Relaxed structures from a DFT study of Be on Ga's site next to Te on As's site in GaAs (F-43m)

They can include metastable forms, forms that only their symmetry keeps from distorting, and reference structures, such as a clean host or a free molecule. Many lattices were held, and may come from another functional. Learned potentials proposed many of the starting structures, and made any amorphous part.

A supercell with the defect (107 As, 1 Be, 107 Ga and 1 Te atoms), relaxed in r2SCAN:
216
Lattice="0 0 -17.0037 17.0042 0 0 0 -17.0043 0" pbc="T T T"
Ga 2.81 -14.225 -16.972
Ga 8.497 -14.171 -16.998
Ga 5.661 -11.346 -17
Ga 11.325 -11.325 -16.997
Ga 2.834 -8.5 -17.002
Ga 8.498 -8.498 -17.001
Ga 14.171 -8.497 -16.998
Ga 0.005 -5.663 -16.999
Ga 11.346 -5.661 -17
Ga 8.5 -2.834 -17.002
Ga 14.224 -2.811 -16.972
Ga 5.663 -0.005 -16.999
Ga 14.077 -14.078 -16.895
Be 0.11 -0.111 -16.893
As 1.349 -15.679 -15.655
As 15.679 -1.349 -15.655
As 7.083 -15.589 -15.585
As 12.74 -15.606 -15.556
As 4.239 -12.767 -15.59
As 9.918 -12.754 -15.585
As 15.606 -12.741 -15.556
As 1.418 -9.921 -15.586
As 7.082 -9.922 -15.587
As 12.754 -9.918 -15.585
As 4.251 -7.084 -15.586
As 9.922 -7.082 -15.587
As 15.589 -7.083 -15.585
As 7.084 -4.251 -15.586
As 1.418 -4.245 -15.585
As 12.767 -4.239 -15.59
As 4.245 -1.419 -15.586
As 9.92 -1.418 -15.586
Ga 2.812 -16.988 -14.192
Ga 0.032 -14.225 -14.193
Ga 5.663 -14.173 -14.168
Ga 11.325 -14.171 -14.155
Ga 2.835 -11.345 -14.169
Ga 8.5 -11.336 -14.168
Ga 14.171 -11.326 -14.155
Ga 0.002 -8.5 -14.169
Ga 5.667 -8.503 -14.17
Ga 11.336 -8.5 -14.167
Ga 2.831 -5.663 -14.173
Ga 8.503 -5.667 -14.17
Ga 14.172 -5.663 -14.167
Ga 5.663 -2.832 -14.173
Ga 11.345 -2.835 -14.169
Ga 16.988 -2.812 -14.192
Ga 8.5 -0.002 -14.169
Ga 14.224 -0.032 -14.193
As 4.244 -15.591 -12.76
As 15.59 -15.591 -12.755
As 1.414 -12.767 -12.765
As 7.084 -12.754 -12.753
As 12.754 -12.754 -12.75
As 4.25 -9.921 -12.754
As 9.919 -9.919 -12.753
As 1.418 -7.084 -12.753
As 7.085 -7.085 -12.753
As 12.754 -7.084 -12.753
As 4.251 -4.251 -12.753
As 9.921 -4.25 -12.754
As 15.591 -4.244 -12.76
As 1.418 -1.419 -12.759
As 7.084 -1.418 -12.753
As 12.767 -1.414 -12.765
As 9.914 -15.59 -12.747
As 15.59 -9.915 -12.747
Ga 2.837 -14.173 -11.341
Ga 8.498 -14.171 -11.333
Ga 14.176 -14.176 -11.339
Ga 0.004 -11.346 -11.343
Ga 5.668 -11.337 -11.336
Ga 11.336 -11.336 -11.335
Ga 2.834 -8.503 -11.337
Ga 8.502 -8.502 -11.336
Ga 14.171 -8.499 -11.333
Ga 0 -5.662 -11.342
Ga 5.667 -5.667 -11.337
Ga 11.336 -5.668 -11.336
Ga 2.832 -2.832 -11.341
Ga 8.503 -2.834 -11.337
Ga 14.172 -2.836 -11.341
Ga 0.005 -0.005 -11.341
Ga 5.661 0 -11.342
Ga 11.346 -0.004 -11.343
As 1.419 -15.589 -9.921
As 7.082 -15.59 -9.922
As 12.755 -15.588 -9.921
As 4.251 -12.754 -9.92
As 9.919 -12.753 -9.919
As 15.588 -12.755 -9.921
As 1.417 -9.922 -9.922
As 7.085 -9.919 -9.919
As 12.753 -9.919 -9.919
As 4.251 -7.085 -9.919
As 9.919 -7.085 -9.919
As 15.59 -7.082 -9.922
As 1.418 -4.251 -9.92
As 7.085 -4.251 -9.919
As 12.754 -4.251 -9.92
As 4.251 -1.418 -9.92
As 9.922 -1.417 -9.922
As 15.589 -1.419 -9.921
Ga 0.006 -14.171 -8.508
Ga 5.671 -14.171 -8.506
Ga 11.336 -14.173 -8.505
Ga 2.836 -11.336 -8.504
Ga 8.502 -11.336 -8.502
Ga 14.173 -11.336 -8.505
Ga 0.003 -8.498 -8.506
Ga 5.669 -8.502 -8.502
Ga 11.336 -8.502 -8.502
Ga 2.834 -5.667 -8.501
Ga 8.502 -5.669 -8.502
Ga 14.171 -5.671 -8.506
Ga 0.002 -2.834 -8.504
Ga 5.667 -2.834 -8.502
Ga 11.336 -2.836 -8.504
Ga 2.834 -0.002 -8.504
Ga 8.498 -0.003 -8.506
Ga 14.171 -0.006 -8.508
As 4.257 -15.59 -7.09
As 9.915 -15.587 -7.09
As 15.589 -15.589 -7.092
As 1.419 -12.754 -7.086
As 7.085 -12.753 -7.086
As 12.753 -12.753 -7.086
As 4.251 -9.919 -7.085
As 9.919 -9.92 -7.085
As 15.587 -9.915 -7.089
As 1.417 -7.082 -7.082
As 7.085 -7.085 -7.085
As 12.753 -7.085 -7.085
As 9.919 -4.251 -7.085
As 15.59 -4.257 -7.09
As 4.25 -4.25 -7.083
As 1.418 -1.418 -7.083
As 7.082 -1.417 -7.082
As 12.754 -1.419 -7.086
Ga 17.002 -17.002 -5.674
Ga 2.849 -14.171 -5.679
Ga 8.499 -14.173 -5.668
Ga 14.175 -14.175 -5.681
Ga 0.007 -11.325 -5.679
Ga 5.669 -11.336 -5.668
Ga 11.337 -11.337 -5.668
Ga 2.836 -8.5 -5.668
Ga 8.502 -8.502 -5.668
Ga 14.173 -8.499 -5.668
Ga 0.004 -5.661 -5.659
Ga 5.668 -5.668 -5.668
Ga 11.336 -5.669 -5.668
Ga 2.835 -2.835 -5.659
Ga 8.5 -2.836 -5.668
Ga 14.171 -2.849 -5.679
Ga 5.661 -0.004 -5.659
Ga 11.325 -0.007 -5.679
As 1.448 -15.606 -4.264
As 12.74 -15.581 -4.264
As 4.254 -12.754 -4.251
As 9.918 -12.753 -4.251
As 15.58 -12.74 -4.264
As 7.085 -9.919 -4.251
As 12.753 -9.918 -4.251
As 9.919 -7.085 -4.251
As 7.084 -4.251 -4.25
As 12.754 -4.254 -4.251
As 9.918 -1.419 -4.25
As 15.606 -1.448 -4.264
As 7.083 -15.588 -4.25
As 1.419 -9.918 -4.25
As 4.251 -7.084 -4.25
As 15.588 -7.083 -4.25
As 1.414 -4.239 -4.237
As 4.239 -1.414 -4.237
Ga 0.109 -14.077 -2.927
Ga 14.077 -0.109 -2.927
Ga 5.665 -14.176 -2.829
Ga 11.323 -14.175 -2.829
Ga 2.849 -11.326 -2.833
Ga 8.499 -11.336 -2.831
Ga 14.175 -11.323 -2.829
Ga 0.006 -8.497 -2.834
Ga 5.671 -8.499 -2.833
Ga 11.336 -8.499 -2.831
Ga 2.836 -5.663 -2.832
Ga 8.498 -5.671 -2.833
Ga 14.175 -5.665 -2.829
Ga 0.032 -2.811 -2.78
Ga 5.663 -2.836 -2.832
Ga 11.325 -2.849 -2.833
Ga 2.81 -0.032 -2.78
Ga 8.497 -0.006 -2.834
As 4.249 -15.591 -1.414
As 9.912 -15.589 -1.415
As 7.083 -12.755 -1.416
As 1.448 -12.741 -1.399
As 12.74 -12.74 -1.424
As 4.257 -9.915 -1.414
As 9.915 -9.915 -1.417
As 15.589 -9.912 -1.415
As 1.419 -7.083 -1.415
As 7.082 -7.082 -1.415
As 12.755 -7.083 -1.416
As 9.914 -4.257 -1.414
As 4.244 -4.244 -1.413
As 15.59 -4.25 -1.414
As 7.083 -1.419 -1.416
As 12.74 -1.448 -1.399
Te 15.665 -15.665 -1.34
As 1.349 -1.349 -1.325
Ga 11.33 -17.002 -0.002
Ga 17.002 -11.33 -0.002
Ga 5.662 -5.662 0
Ga 2.812 -2.812 -0.017
